Simulation summary

At the rMS-RPBEl level, Zn₂Si₂PSb₂As (#1) (P1 order with 50% unlike pairs) (remark: doubtful: it includes the strain energy of another functional's geometry) shows a ΔE relative to the C2 configuration of -3.361 meV per atom. According to PBEsol+D3(BJ), Zn2Cd2S2SeTe (Aem2) has a ΔE relative to the C2 configuration of 7.580 meV per atom.